Computed values

- WMo2Ge6 (#71), (010) slab, film thickness 12.3 Å: optB88-vdW (remark: doubtful: it includes the strain energy of another functional's geometry) surface energy 1.35 J/m^2
- Nb14WMn (#123): r2SCAN lattice parameter a 6.505 Å, c-axis lattice parameter 6.556 Å
- γ′-TaCo3, Mo_{Ta}, site fraction 1/8: r2SCAN+rVV10 (remark: doubtful: it includes the strain energy of another functional's geometry) substitutional energy 0.97 eV
- Mg2Pd3Sn3 (P63/mcm): r2SCAN lattice parameter a 7.938 Å, c-axis lattice parameter 5.758 Å, volumetric mass density 7.653 g/cm³, mean nearest-neighbour (NN) spacing 2.742 Å, minimum nearest-neighbour distance 2.697 Å
- Ta4Mo (#139), (101) slab, film thickness 9.5 Å: r2SCAN+SOC (remark: doubtful: it includes the strain energy of another functional's geometry) surface energy 3.04 J/m^2
- In3Ga2AlAs6 (Pm): PBEsol computed occupied-unoccupied gap 0.000 eV
- ZrPd6Zn (P4/mmm), neutral O interstitial, 32-atom cell: r2SCAN maximum displacement of a host atom from its unrelaxed position 0.203 Å
- Po2Bi2Se (#166), neutral Po_{Se}, 35-atom supercell: LDA (remark: doubtful: the k-points may have missed a band edge, or a crossing of bands) computed occupied-unoccupied gap 0.138 eV